Calculated properties

With r2SCAN, we obtain for Ag$_{2}$PdZn$_{6}$ [#189] a hyperbolic bandwidth of 0.00 eV and an average interband contribution to Im(ε) in the 800–2500 nm range of 31.